First-principles data

Formula, Symmetry, System, Theory, Remark, Result
F-covered Re(0001) (3.8 F atoms per nm² on the terrace), -, "etch step *ReF5 + *F → ReF6(g) (the Re is an adatom, and takes F from the terrace), 1.05 nm² surface cell", r2SCAN+rVV10, not checked against measurements; the open-shell product is less sure, reaction energy to the separated products 3.69 eV
CaF2, Fm-3m, interstitial N, DD-RSH-CAM, a lower state may be missing; a further charge may be stable; the carriers may be the host's own; a charge may not be stable; this method missed its lab check, highest thermodynamically stable charge state 3 e
Fe-doped polar orthorhombic ZrO2 (Pca2₁) with Fe on 18.8% of cation sites and charge-compensating vacancies on 4.69% of O sites, -, "fully relaxed, single Zr26Fe6O61 SQS", r2SCAN+rVV10, -, effective coordination number of iron 5.1; average bond distance of Fe to its bonded neighbors 2.003 Å; effective coordination number of zirconium 6.5; average bond distance of Zr to its bonded neighbors 2.134 Å; effective coordination number of oxygen 3.3; average bond distance of O to its bonded neighbors 2.109 Å
clean (110) surface of rutile-phase SnO2 following HCl adsorption to a coverage of 1.6 molecules/nm², -, 1.29 nm² surface cell, r2SCAN+rVV10, from a provisional projection; sensitive to the slab's thickness, "mean ICOHP of the intact Sn–O back bonds before modification, for surface Sn bonded to 1 Cl of the added atoms -5.00 eV; post-modification mean ICOHP of surviving back bonds to O at surface Sn bonded to 1 added Cl -4.40 eV"
gas-phase dissociation P(tBu)Cl2⁺ → PCl2⁺ + tBu, -, -, ωB97M-V//ωB97X-D3(BJ), not checked against measurements, dissociation energy D_0 2.59 eV
Si0.5Ge0.5(100)(2×1) at 1 ML H coverage (one H on each dimer atom), -, "reaction Si-H* + AsH3 → Si-AsH2* + H2, 1.22 nm² supercell", optB88-vdW//r2SCAN+rVV10, r2SCAN+rVV10 missed its lab check on barriers; one random arrangement of the alloy, ΔE‡ (from the adsorbed state) 1.95 eV; saddle-point energy relative to the isolated reactants 1.68 eV
the 180° domain wall on (100) in polar orthorhombic (Pca21) HfO2, -, "with the tetragonal pattern kept and the polar layers in register, at -1% biaxial strain across the polar axis", r2SCAN+rVV10, not checked against measurements, "calculated E_gap (of a single domain, on the supercell's k-mesh) 4.99 eV; calculated E_gap (with the walls, on the supercell's k-mesh) 4.80 eV; valence-band edge shift with respect to the single domain 0.08 eV; conduction band edge energy referenced to the single-domain conduction band edge -0.11 eV"
"antipolar orthorhombic (Pbca) ZrO2 with Sc on 6.25% of the cation sites, compensating vacancies on 1.56% of the O sites and uncompensated vacancies on 1.56% of the O sites", -, "stress-free, one quasi-random Zr30Sc2O62 cell", r2SCAN+rVV10, -, average AIM (Bader) charge of Sc 2.11 e; average AIM (Bader) charge of Zr 2.65 e; average AIM (Bader) charge of O -1.35 e
an isolated pair of neutral Rb and Tl atoms, -, "lowest electronic state found, head-on collision, by centre-of-mass energy", scalar-relativistic r2SCAN, "not checked against measurements; lacks spin-orbit coupling, which matters here", distance of closest approach at 1 eV 2.488 Å; distance of closest approach at 3 eV 2.229 Å; distance of closest approach at 10 eV 1.888 Å; distance of closest approach at 30 eV 1.568 Å; distance of closest approach at 100 eV 1.239 Å
otherwise Br-covered Si(001) with a (2×1) reconstruction, -, "reaction SiH2Cl2(g) → SiH2Cl* + Cl* (dissociative adsorption) at the two atoms of one dimer (bare Si and bare Si), 2.36 nm² surface cell", HSE06-D3(BJ)//r2SCAN+rVV10 with a CCSD(T) cluster correction, r2SCAN+rVV10 missed its lab check on barriers, "transition-state energy relative to the adsorbed state 0.26 eV; energy of the transition state above the separated reactants -0.44 eV; ΔE‡_rev 1.81 eV; Ea,overall (largest energy increase from any state to a later one) 0.26 eV"
cubic nickel monoaluminide (NiAl), "Pm-3m, cubic", "pulled along [100] under a steady isostatic pressure of 8 GPa, otherwise free to deform, stress and strain zeroed after pressurization", r2SCAN meta-GGA, -, spacing of the Ni-Ni neighbours stretched most by the load at 12.5% strain in tension 3.174 Å; spacing of the Ni-Ni neighbours stretched most by the load at 15% strain in tension 3.245 Å; spacing of the Ni-Ni neighbours stretched most by the load at 17.5% strain in tension 3.315 Å; spacing of the Ni-Ni neighbours stretched most by the load at 20% strain in tension 3.386 Å; spacing of the Ni-Ni neighbours stretched most by the load at 22.5% strain in tension 3.456 Å; spacing of the Ni-Ni neighbours stretched most by the load at 25% strain in tension 3.527 Å
gaseous LaBr3⁻, -, "doublet, anion of: lanthanum tribromide", ωB97X-D3(BJ), -, zero point energy (ZPE) 0.043 eV
bare TiN(100), -, "H2 adsorbed on a full inhibitor layer of acetylacetone (enol) (bound by Hacac → C5H7O2* + ½ H2; 3.4 per nm²), 1.78 nm² cell, gas at 10 Pa", transition-state theory on rev-vdW-DF2//r2SCAN+rVV10, r2SCAN+rVV10 missed its lab check on layers' densities and losses, "log10 θ_mol,eq (fractional, non-reactive) at 250 °C -9.0"
amorphous InGaZnO4 generated with a cooling rate of 3 K/ps, -, "O atom (bonded to 2 In and 1 Ga; 3.36 Å from the defect) at an O vacancy (charge 0; the missing O was bonded to 2 Ga and 1 Zn; nearest metals Ga at 1.4 Å, Zn at 1.4 Å, Ga at 2.1 Å, Zn at 3.5 Å and Zn at 3.6 Å)", LAK on r2SCAN geometries, such values missed their lab check; a learned potential made the glass, ¹⁷O QCC (C_Q) 3.42 MHz
Ca-doped polar orthorhombic HfO2 (Pca2₁) with Ca on 3.12% of cation sites and charge-compensating vacancies on 1.56% of O sites, -, "(001) film, -3% biaxial strain, Hf31CaO63 SQS cell, homogeneous polarization switching via the tetragonal phase", HSE06 on r2SCAN+rVV10 geometries, not checked against measurements, polarization reversal barrier 65.8 meV per formula unit
substitutional F on the O site in amorphous In-Ga-O (In:Ga = 1:1), -, "at an O site originally bonded to Ga at 1.82 Å, In at 2.03 Å, Ga at 2.11 Å, Fermi level at the conduction band minimum, against ½F2 and ½O2", HISS, a learned potential made the glass; not checked against measurements; one site in one model, formation energy in charge state +1 -0.53 eV
isolated system of one neutral chlorine atom and one neutral silver atom, -, "lowest electronic state found, positive when Ag carries the partial positive charge", scalar-relativistic r2SCAN, -, electric dipole moment at an internuclear distance of 0.25 Å -0.59 D; electric dipole moment at an internuclear distance of 0.3 Å -0.21 D; electric dipole moment at an internuclear distance of 0.35 Å -1.56 D; electric dipole moment at an internuclear distance of 0.4 Å -2.22 D; electric dipole moment at an internuclear distance of 0.45 Å -3.30 D; electric dipole moment at an internuclear distance of 0.5 Å -2.16 D
Y/Nb co-doped orthorhombic Pbcn HfO2 with 6.25% Y and 6.25% Nb on the cation sites, -, "fully relaxed, single Hf28Y2Nb2O64 SQS", DFT-LDA, not checked against measurements, shortest axis of the pseudocubic unit cell 4.905 Å; intermediate edge length of the pseudocubic cell 5.145 Å; long-axis lattice parameter of the pseudocubic cell 5.632 Å
rock-salt ScSe, Fm-3m, -, r2SCAN + Boltzmann transport with electron-phonon scattering, this method missed its lab check; the lattice has imaginary phonons at 295 K in one or more functionals; the mean free path is too short for Boltzmann transport to be reliable; the phonons aren't converged, "ρph(295 K) 68.6 micro-ohm cm; phonon-limited electron mean free path at 295 K, calculated as ρλ divided by the phonon-limited resistivity 1.39 nm"
(0001) surface of β-Si3N4 terminated by OH (6.0 nm⁻²) and NH (6.0 nm⁻²), -, "etch step (*N)2(*NH)Si(OH) + HF(g) + NH3(g) → (*N)(*NH)SiF(OH) + *NH + NH3(g) (HF breaking the Si-N back bond (to *N), with NH3 as the proton's relay), 1.50 nm² surface cell", r2SCAN+rVV10, "the saddle covers only a later part of the step; the surface is metastable, as it has a lower form", "Si-F distance at the transition state (a bond that the reaction forms) 2.20 Å; N-H distance at the transition state (a bond that the reaction forms, shorter of two) 1.01 Å; N-H distance at the transition state (a bond that the reaction forms, longer of two) 1.13 Å; scissile F–H bond length in the transition structure 4.09 Å; scissile N–H bond length in the transition structure 1.61 Å; scissile Si–N bond length in the transition structure 1.94 Å"
amorphous MoO3 surface (4.1 OH nm⁻²) representing the native oxide on Mo relative to the amorphous HfO2 surface (6.7 OH nm⁻²), -, "initial uptake of MoO2Cl2 after the inhibitor butylphosphonic acid (100 Pa; a layer with a one-molecule gap in each cell wherever it stays), 10 Pa precursor partial pressure", transition-state theory on rev-vdW-DF2//r2SCAN+rVV10 (no better than guessing on published processes), "this method missed its lab check on sticking probabilities; first steps on ideal surfaces, not a film's selectivity; one patch of a glass that a learned potential made; the limits are for a further step that takes 1 s or no time; this approach missed its lab check on selectivity; uptake on HfO2 is rough; uptake on oxidised Mo is rough", "lower limit of the base-10 logarithm of the rate of uptake on oxidised Mo relative to that on HfO2 at 250 °C -5.0; lower limit of the base-10 logarithm of the rate of uptake on oxidised Mo relative to that on HfO2 at 400 °C -3.9; lower limit of the base-10 logarithm of the rate of uptake on oxidised Mo relative to that on HfO2 at 550 °C -3.2; log10 of the oxidized-Mo/HfO2 uptake rate ratio, upper limit, at 250 °C -1.1; log10 of the oxidized-Mo/HfO2 uptake rate ratio, upper limit, at 400 °C -0.9; log10 of the oxidized-Mo/HfO2 uptake rate ratio, upper limit, at 550 °C -0.7"
"orthorhombic antipolar ZrO2 (space group No. 61, Pbca) containing cerium on 6.25% of its cation sites", -, "polar-phase (001) in-plane lattice, ε∥ = 0%, this phase in its lowest-energy epitaxial orientation, single quasirandom Zr30Ce2O64 supercell", r2SCAN+rVV10, not checked against measurements, shortest axis of the pseudocubic unit cell 5.064 Å; intermediate edge length of the pseudocubic cell 5.088 Å; long-axis lattice parameter of the pseudocubic cell 5.289 Å
W_Mo–V_Se complex in free-standing monolayer 2H-MoSe2, -, -, rev-vdW-DF2, such values missed their lab check, trap level Et − Ev (-/0) 1.37 eV; trap depth Ec − Et (-/0) 0.13 eV; CTL (0/-1) w.r.t. vacuum -4.17 eV
tetragonal ZrNi2Si2, "I4/mmm, tetragonal", after r2SCAN structural relaxation, PBEsol + Boltzmann transport with a constant relaxation time, the same calculation in r2SCAN missed its lab check on Hall coefficients for a constant mean free path, "ordinary Hall coefficient for B ∥ a and ωcτ ≪ 1 at 295 K (RH < 0 for electrons) 1.53 ×10⁻¹⁰ m³/C; ordinary weak-field Hall coefficient at 295 K with the field along the c axis (negative for electron-like carriers) 0.230 ×10⁻¹⁰ m³/C; ordinary RH at 295 K (low-field limit, directional average, negative if electron-like) 1.10 ×10⁻¹⁰ m³/C"
amorphous SiO2 with 4.1 OH per nm², -, "band of the bend of OH bonded to Si (the highest in wavenumber of 4 such; one mode per cell), 1.5 nm² cell", GGA-PBEsol, "not checked against measurements; one small patch, and a learned potential made the glass; rough, from few k-points", "infrared intensity per cell, sum of the two in-plane polarizations 200 km/mol"
Y-substituted wurtzite GaN (8.33% cation-site substitution), -, "-1% biaxially strained (0001) film, disorder represented by a single Ga44Y4N48 SQS, concerted polarization flip through the flat-layered hexagonal structure", r2SCAN meta-GGA, -, Ps = ΔP/2 along the c axis 130.9 μC/cm²
adsorbed S atom on the bare (0001) surface of cobalt, -, coverage of 1.19 nm⁻², rev-vdW-DF2, the same calculation in r2SCAN+rVV10 missed its lab check, "E_slab+ads − E_slab − E_ads,free -5.27 eV"
dissociation of adsorbed CH3CHCH2 into adsorbed CH2CHCH2 and H on O-precovered Ir(211) (3.7 O atoms per nm²), -, surface cell area 1.09 nm², harmonic transition-state theory on r2SCAN+rVV10//rev-vdW-DF2, "the same calculation in rev-vdW-DF2 missed its lab check on clean surfaces' barriers; the barrier may be too high, as the path starts above the reactants' lowest state", log10 of the rate constant of the forward reaction in s⁻¹ at 200 °C 8.4; log10 of the rate constant of the forward reaction in s⁻¹ at 300 °C 9.1; log10 of the rate constant of the forward reaction in s⁻¹ at 400 °C 9.5; log10 of the reverse reaction rate per site in s⁻¹ at unit coverages and 300 °C 5.3
amorphous In-Ga-Zn oxide (In:Ga:Zn = 3:1:1), -, "In atom (bonded to 5 O; 3.52 Å from the defect) at an O vacancy (charge +2; the missing O was bonded to 3 In; nearest metals In at 2.6 Å, In at 2.6 Å, In at 2.7 Å, In at 3.1 Å and In at 3.5 Å)", r2SCAN meta-GGA, "not checked against measurements; a learned potential made the glass; without the cell's charged background, about 0.2 eV higher per unit of positive charge; with the core hole its sign may differ", In 1s XPS binding energy shift (initial-state approximation) referenced to the mean of all In sites in the defect-free film 0.39 eV; initial-state In 1s core-level binding energy shift relative to the same atom in the defect-free structure 0.15 eV
unsupported (100) nanosheet comprising 6 cationic layers of antipolar Pbca-ZrO2, -, "uncapped and unpassivated, modeled in a 1×2 cell, hkl referred to a 10.1 × 5.3 × 5.1 Å unit cell", r2SCAN+rVV10, not checked against measurements, "ECN of cation layer 1 from each surface, averaged over the two sides 5.4; ECN of cation layer 2 from each surface, averaged over the two sides 6.8; ECN of cation layer 3 from each surface, averaged over the two sides 6.9"
"hydroxylated (001) surface of anatase TiO2, carrying 4.7 terminal OH per nm², with 3.1 HCl per nm² adsorbed", -, 1.28 nm² surface cell, r2SCAN+rVV10, -, mean net atomic charge (Bader) of added Cl with 1 Ti neighbours -0.68 e; mean Cl-Ti bond length for added chlorine bonded to 1 Ti 2.449 Å
reactant complex of the gas-phase reaction NH3 + Si(OH)3(Si(OH)3) → SiH(OH)3 + Si(OH)3(NH2), -, "singlet; second reactant: a molecular model of an oxygen vacancy, which is an Si-Si bond; surface modeled: silica", ωB97M-V//ωB97X-D3(BJ), not checked against measurements, ΔH(298 K) relative to separated reactants -40.1 kJ mol⁻¹